Within PBEsol+D3(BJ), GaS (space group R-3m) is found to have an energy relative to the R3m structure of 7.00 meV/atom.

Within MACE-MPA-0+D3(BJ) (machine-learned potential), ordered ZnS0.5Se0.5 (space group P-4m2) is found to have an energy relative to the R3m structure of -1.67 meV/atom.

Mo2GaC MAX phase was studied in HSE03 (remark: doubtful: it includes the strain energy of another functional's geometry), where its energy relative to the R3m structure equals -0.24 meV/atom.

ordered MgS0.5Te0.5 (space group P3m1) was studied in DFT-r2SCAN, where its energy relative to the R3m structure equals -6.92 meV/atom.

Within rev-vdW-DF2, BS (space group P-3m1) is found to have an energy relative to the R3m structure of -3.77 meV/atom.

GeC (space group P4_2/mnm) was studied in LAK, where its energy relative to the R3m structure equals 82.44 meV/atom.

Within MS2, ScInS2 (space group P6_3/mmc) (remark: doubtful: it includes the strain energy of another functional's geometry) is found to have an energy relative to the R3m structure of -12.76 meV/atom.

Within DFT (LDA), Te2Se (space group Cmcm) (remark: doubtful: it includes the strain energy of another functional's geometry) is found to have an energy relative to the R3m structure of 38.97 meV/atom.

epsilon-InSe was studied in r2SCAN+D3(BJ), where its energy relative to the R3m structure equals 0.31 meV/atom.

V2GaC (space group R-3m) was studied in BLYP (remark: doubtful: it includes the strain energy of another functional's geometry), where its energy relative to the R3m structure equals 42.95 meV/atom.

ordered Ga0.5Al0.5N (space group P3m1) was studied in DFT-r2SCAN, where its energy relative to the R3m structure equals -11.65 meV/atom.

CuAu-ordered Ga0.5Al0.5As was studied in RPA@r2SCAN, where its energy relative to the R3m structure equals 0.95 meV/atom.

Within rVV10, rock-salt GeTe is found to have an energy relative to the R3m structure of 26.78 meV/atom.

Ta2GaC MAX phase (space group P63/mmc) was studied in DFT-HSE06 (remark: doubtful: it includes the strain energy of another functional's geometry), where its energy relative to the R3m structure equals -1.88 meV/atom.

ordered Ga0.5Al0.5P (space group P-4m2) was studied in AM05, where its energy relative to the R3m structure equals 1.21 meV/atom.

AlTe (space group P6_3/mmc) was studied in PBEsol+D3(BJ) (remark: doubtful: it includes the strain energy of another functional's geometry), where its energy relative to the R3m structure equals 188.5 meV/atom.